First-principles data

According to ωB97X-D3(BJ), the protolytic elimination of HF from AlF₃ + PH₃ to form Al(PH₂)F₂ in the gas phase has an Al–P internuclear separation for the new bond in the first-listed product of 2.28 Å, a Mayer bond order between the newly bonded Al and P atoms in the first product of 1.14, a first product's Hirshfeld charge on aluminum of 0.65 e, a new H–F bond length in the second product of 0.93 Å and a Mayer bond order of the second product's new hydrogen–fluorine bond of 0.97.